First-principles data

At the GFN1-xTB (tight binding) level, In4NP3 (P3m1) shows a bulk modulus B0 of 65 GPa.
According to PET-OMAD-S (machine-learned potential), Sn3Ge3SeS3Te2 (P1) (P1 order with 50% unlike pairs) has a bulk modulus B0 of 40 GPa.
According to SevenNet-0 (machine-learned potential), BaNiBiO6 (P312) has a bulk modulus B0 of 79 GPa.
According to HSE06, MgTiGa2 (P4/mmm) has a bulk modulus B0 of 94 GPa.
According to HSE06, Cu8AgAu (P2/m) has a bulk modulus B0 of 122 GPa.
At the PET-MAD-S 1.6 (machine-learned potential) level, MgAg3 (Pmmn) shows a bulk modulus B0 of 74 GPa.
According to PBEsol+D3(BJ), CdI2-type SiS2 has a bulk modulus B0 of 58 GPa.
In the lab, unstrained HfGeO4 (I41/a) shows a bulk modulus of 242 GPa. At the HSE06 level, HfGeO4 (I-4m2) (on the lattice of TiGeO4) shows a bulk modulus B0 of 308 GPa.
At the MACE-MPA-0 (machine-learned potential) level, IrCoGe2Si2 (R-3m) shows a bulk modulus B0 of 161 GPa.
At the SevenNet-0 (machine-learned potential) level, Er2Pt2In (P4/mbm) shows a bulk modulus B0 of 102 GPa.
At the PBEsol level, Fe2Co2Si (R-3m) shows a bulk modulus B0 of 229 GPa.
According to PET-OMat-S (machine-learned potential), Fe6Cu3PdIr2 (P4/mmm) has a bulk modulus B0 of 155 GPa.
According to HSE06+D3, Ca2PbCl6 (P-31m) has a bulk modulus B0 of 15 GPa.
According to LDA, MoRuCoAl (Pmmm) has a bulk modulus B0 of 251 GPa.
At the PET-OMat-S (machine-learned potential) level, Au4In3Sn3 (P2/c) shows a bulk modulus B0 of 54 GPa.
At the PBEsol level, L12 Pd3Sn shows a bulk modulus B0 of 179 GPa.
At the PET-MAD-S 1.6 (machine-learned potential) level, Ca3MgC4N8 (R-3m) shows a bulk modulus B0 of 71 GPa.
At the PET-OMat-S (machine-learned potential) level, Pd5Mg (C2/m) shows a bulk modulus B0 of 138 GPa.
At the PET-MAD-S 1.6+D3(BJ) (machine-learned potential) level, PoBiBr (P3m1) shows a bulk modulus B0 of 25 GPa.
At the r2SCAN level, Pt2CuAl4 (I4/mmm) shows a bulk modulus B0 of 134 GPa.
At the r2SCAN level, Sr3SnSe (Pm-3m) shows a bulk modulus B0 of 31 GPa.
According to PBEsol, Na3NO3Se (R3c) has a bulk modulus B0 of 35 GPa.
According to r2SCAN, Ge3P4 (P-43m) has a bulk modulus B0 of 63 GPa.
At the PBEsol level, Fr2NiF6 (Fm-3m) shows a bulk modulus B0 of 19 GPa.